DFT results

formula	space group	system	experiment	theory	remark	result
F6Na2Th	P-62m	(10-10) face, 20.7 Å thick film	-	r2SCAN+D4	-	E$_{vac}$ − E$_{CBM}$ 1.09 eV
TiSiO4	Cmmm	-	-	AM05	-	hole conductivity effective mass (directional harmonic mean) 1.902 m_e
CdZnTe$_{2}$(11-20) surface	P3m1	8.8 Å film	-	WC	-	ionization potential 5.39 eV
PtPd$_{3}$Ni$_{2}$Si$_{3}$(010) surface	Amm2	10.6 Å film	-	DFT-PBEsol	-	N(E) within ~0.2 eV of E$_{F}$ 0.319 states/eV per atom
4H-NbSe$_{2}$	-	neutral vacant Se site (site 3 of 4), 36-atom cell, Se-rich	-	PET-MAD-S 1.6 (machine-learned potential)	doubtful: it includes the strain energy of another functional's geometry	formation energy 2.75 eV
GaAlPSb	R3m	neutral P vacancy, 28-atom cell, from the pure elements	-	DFT-PBE	-	formation energy 2.55 eV
InTe	-	(110) film, about 13 Å thick	-	DFT (LDA)	-	E$_{vac}$ − E$_{F}$ 4.60 eV
CuAlCr$_{4}$S$_{8}$	I-4m2	Cd incorporated on the Cr sublattice, 1 in 8	-	r2SCAN+rVV10	-	net μ$_{spin}$ per cell 20 μ_B; largest local spin magnetic moment μ$_{spin}$ 2.766 μ_B
InGaSeTe	R3m	sheet, 2 layers	-	r2SCAN+D3(BJ)	-	hole conductivity effective mass (directional harmonic mean) 2.590 m_e
MnNiCl$_{4}$	-	sheet	-	DFT-r2SCAN	-	net magnetization 1.17 μB per atom
Ca$_{4}$HfSn$_{3}$O$_{12}$	P-1	-	-	DFT (LDA)	doubtful	hole conductivity effective mass (directional harmonic mean) 4.410 m_e
Y$_{2}$ScAlN$_{4}$	R-3m	-	-	SevenNet-0 (machine-learned potential)	-	formation enthalpy -1.54 eV/atom
Hf$_{6}$ZrTiC$_{2}$N$_{6}$	Pm	-	-	PET-MAD-S 1.6 (machine-learned potential)	-	bulk modulus B$_{0}$ 221 GPa
WMoGeSi$_{3}$	P4mm	Pb incorporated on the Mo sublattice, 1 in 4	-	PBE+rVV10L	doubtful: it includes the strain energy of another functional's geometry	energy of substitution 7.35 eV
SrCa$_{2}$F$_{6}$	I4/mmm	neutral vacant Sr site, 36-atom cell	-	r2SCAN+D3(BJ)	-	net μ$_{spin}$ per cell 2 μ_B; largest local spin magnetic moment μ$_{spin}$ 0.206 μ_B
Pb$_{3}$S$_{2}$Se	Immm	-	-	DFT-PBE	doubtful: it includes the strain energy of another functional's geometry	formation enthalpy -0.55 eV/atom
P	-	sheet	-	DFT (LDA)	-	E$_{vac}$ − E$_{CBM}$ 4.62 eV
D022 TaAl3	I4/mmm	(100) surface, 5.8 Å film	TaAl3 (phase not stated): work function 3 eV (1500 K, approximate)	DFT-PBEsol	-	E$_{vac}$ − E$_{F}$ 4.45 eV
CrMoN$_{2}$	P3m1	neutral vacant N site (site 4 of 4), 32-atom cell, from the pure elements	-	DFT-r2SCAN	doubtful: it includes the strain energy of another functional's geometry	formation energy 1.42 eV
W$_{2}$GeSi$_{3}$	Cm	Ga incorporated on the Ge sublattice, 16.7% Ga	-	vdW-DF-cx	-	N(E) within ~0.4 eV of E$_{F}$ 0.187 states/eV per atom
ZrGeO$_{4}$	F222	N incorporated on the O sublattice (3-fold site), under +1.5% of biaxial strain in the (110) plane (on the ordered crystal's own axes), 1 in 20	-	DFT-PBE	-	net μ$_{spin}$ per cell 1 μ_B; largest local spin magnetic moment μ$_{spin}$ 0.697 μ_B
chalcopyrite ZnGeAs$_{2}$	I-42d	Al incorporated on the Zn sublattice, 1 in 8	-	optB88-vdW	doubtful: it includes the strain energy of another functional's geometry	energy of substitution -0.13 eV
Sn2Mo2S7Se	P3m1	-	-	DFT (LDA)	-	N(E) within ~0.4 eV of E$_{F}$ 0.206 states/eV per atom
LaSi	Cmcm	Zr incorporated on the La sublattice (15-fold site), 6.25% Zr	-	DFT-PBE	-	unit-cell edge length a 4.518 Å; b lattice parameter 13.48 Å; c lattice constant 6.597 Å; average of the 15 shortest interatomic distances from the doping site 3.384 Å; per-atom volume change ΔV/V$_{0}$ -1.980 %